Simulation summary

rev-vdW-DF2 run on reaction acac* → CH3CCHC(CH3)O* + O* on Al/Cu-terminated η2-CuAl(001) (axes b < c < a), acac: acetylacetonate (remark: not checked against measurements) finished: reaction energy (each species adsorbed separately) = -0.55 eV
r²SCAN+rVV10//rev-vdW-DF2 run on reaction Ta(NH2)Cp2* → TaCp2* + NH2* on N-terminated ε-TaN(10-11) (remark: this method puts whole depositions too far uphill) finished: reaction energy (each species adsorbed separately) = -1.35 eV
optB88-vdW//rev-vdW-DF2 run on reaction Hf(NH2)CpCl* → Hf(NH2)Cl* + (Cp)* on Hf/N-terminated HfN(100) (remark: this method puts whole depositions too far uphill) finished: reaction energy (each species adsorbed separately) = 0.31 eV
HSE06-D3(BJ)//r²SCAN+rVV10 run on a-Si3N4 with 4.3 NH2/nm² and 4.3 NH/nm², etch step (*N)2(*NH)Si(NH2) + HF(g) + NH3(g) → (*N)(*NH)SiF(NH2) + *NH + NH3(g) (HF breaking the Si-N back bond (to *N), with NH3 as the proton's relay), Si site, reactant r(Si-N) = 1.71, 1.71, 1.81, 1.85 Å, rupture of the 1.81 Å bond, A_cell = 1.16 nm² (remark: not checked against measurements; one patch of a glass that a learned potential made; one site of one small amorphous model; the surface is metastable, as it has a lower form) finished: reaction energy (from the separated reactants to the separated products, at the best site found) = -2.17 eV
r²SCAN+rVV10//rev-vdW-DF2 run on surface dissociation step CH3CHO* + * → CH3CO* + H* on Al/Ru-terminated RuAl(110) (remark: not checked against measurements; the slab's lower magnetic state isn't used) finished: reaction energy (each species adsorbed separately) = -0.70 eV
optB88-vdW//rev-vdW-DF2 run on bond scission Rh(PF3)2* → Rh(PF3)* + PF3* on Si-terminated MnP-structure RhSi(011) (b < a < c) bearing 12.6 Si per nm², A = 1.58 nm² (remark: this method puts whole depositions too far uphill; the search may have missed a lower arrangement of the layer) finished: reaction energy (each species adsorbed separately) = 0.01 eV
RPBE//rev-vdW-DF2 run on the reaction Si3H8* → SiH3SiH2* + SiH3* on Co/Si-terminated CoSi(100) precovered with 1.3 iPr-amd per nm², 1.56 nm² cell, iPr-amd: N,N'-diisopropylacetamidinate (remark: not checked against measurements; an adsorbate has partly split; an adsorbed state may be short-lived; it may split as it lands) finished: reaction energy (each species adsorbed separately) = -0.91 eV
r²SCAN on r²SCAN+rVV10 geometries run on SnO2 (amorphous), reaction Sn-O + HBr → Sn-Br + H-O of one molecule with one Sn-O bond, for cleavage of one 2.04 Å bond selected for a low transition-state energy, where the attacked Sn has 6 O neighbors and the departing O has 3 Sn neighbors, with angles of 100° and 121° to the bond at that O (remark: the same calculation in r2SCAN+rVV10 missed its lab check on reaction energies; a learned potential made the glass; other bonds change too; the search is unsure in glasses with a metal; the molecule splits at another bond first; the attacked bond doesn't fully break) finished: reaction energy (from the free gas and the empty glass, negative if favourable) = 0.93 eV
rev-vdW-DF2 run on the reaction CCCH2CH2C(O)O* + O* → CCCH2CHC(O)O* + OH* on Ir(100) (remark: not checked against measurements) finished: reaction energy (each species adsorbed separately) = -0.01 eV
rev-vdW-DF2 run on reaction Al(iPr-amd)* → Al* + iPr-amd* on Al-terminated NiAl(100), iPr-amd: N,N'-diisopropylacetamidinate (remark: this method puts whole depositions too far uphill) finished: reaction energy (each species adsorbed separately) = -0.66 eV
HSE06-D3(BJ)//r²SCAN+rVV10 with a ωB97M-V cluster correction run on H-terminated Ge(111) (one H per surface Ge atom), etch step (*Ge)GeH2(OH) → *GeH + GeH(OH)(g) (GeH(OH) leaving), in-plane cell area of 1.25 nm² (remark: r2SCAN+rVV10 missed its lab check on desorption) finished: reaction energy (to the separated products) = 1.52 eV
rev-vdW-DF2 run on Si2H6* + Br* → SiH3SiH2* + HBr* on TaSi2(10-12) (Si termination, precovered with 7.9 Br per nm²), A = 1.53 nm² (remark: not checked against measurements; the surface itself rearranges; it may split as it lands; the layer rearranges into a higher form than its reference, and a lower one may exist; an adsorbed state may be short-lived; the layer has a lower arrangement that the search missed; may include a further rebuilding of the surface) finished: reaction energy (each species adsorbed separately) = 0.56 eV